formula	space group	system	method	remark	HSE06 hole injection barrier from silicon at the most stable surface [eV]
V<sub>2</sub>Ho<sub>5</sub>O<sub>12</sub>	C2/m, #12	(11-2) surface plane	band alignment (HSE06, as a correction to r2SCAN+rVV10)	about 0.3 eV less on a face of like energy; the crystal distorts in a learned potential; 4f levels left out	0.77